Calculated properties

At the RPBE//rev-vdW-DF2 level, BH₂N(CH₃)₂(a) → N(CH₃)₂(a) + BH₂(a) on the molybdenum (111) surface shows a forward barrier Ea,fwd, referenced to the adsorbed reactant of 0.43 eV and a transition-state energy referenced to the vapor-phase reactant of -0.34 eV.

According to LAK with a full core hole on r2SCAN geometries, an O atom (neighbours In at 2.02 Å (which has 5 O), In at 2.06 Å (6 O), In at 2.09 Å (6 O)) in non-crystalline In–Ga–Zn oxide with [In]:[Ga]:[Zn] = 3:1:1 (defect-free, melt-quenched sample 4, broadened by 1 eV, energy scale aligned to the experimental peak of ZnO) (remark: not checked against measurements; a learned potential made the glass) has a X-ray absorption cross-section σ at O K-edge peak 1 of 4 of 0.98 Mb, a cross section at the 2nd of 4 maxima in the O K-edge NEXAFS of 0.48 Mb, an O K-edge XANES peak cross-section (peak 3 of 4) of 0.58 Mb and an O K-edge XAS intensity at the top of peak 4 of 4 (as a cross section) of 0.45 Mb.

According to transition-state theory on optB88-vdW//r2SCAN+rVV10, the reaction O-H* + Ru(tmm)(CO)3 → O-Ru(CO)3(tmm·H)* (Ru(tmm)(CO)3 = tricarbonyl(trimethylenemethane)ruthenium) on native cobalt oxide, modelled as wurtzite CoO(0001) with 5.7 bridging OH/nm² (1.40 nm² supercell, gas pressure 10 Pa) (remark: r2SCAN+rVV10 missed its lab check on sticking probabilities; the product can fall back, so it assumes a further step that takes 1 s; the saddle may be that of another motion; this method nearly closes the oxide's gap; with estimated vibrations) has a lg(r_net / s⁻¹) per site, competing pathways excluded, T = 150 °C of -6.8, a lg(r_net / s⁻¹) per site, competing pathways excluded, T = 250 °C of -8.2, a lg(r_net / s⁻¹) per site, competing pathways excluded, T = 350 °C of -9.0 and a lg(r_net / s⁻¹) per site, competing pathways excluded, T = 450 °C of -9.7.

According to r2SCAN, the hexagonal stacking inclusion, four layers thick, on (111) in gallium phosphide (#216) (both interfaces combined) has an expansion normal to the fault plane of 0.068 Å and a change in electron potential energy across the fault in the direction of the cation face of -0.016 eV.